DFT-r2SCAN predicts that the recoil ejection of SiCl from the surface of clean Si(100)-p(2×2) buckled-dimer surface after addition of 3.4 Cl atoms per nm² (recoil group: whole SiCl, direction: outward normal, Si-Si bonds to surface: 3, depth of group's Si below highest atom: 1.94 Å, cell: 1.18 nm², temperature: 0 K) has a mean length of its Si-Si bonds to the surface (before the kick) of 2.37 Å, a Si-Cl bond length within the group (before the kick) of 2.06 Å and a total Bader charge of the group (before the kick) of -0.01 e.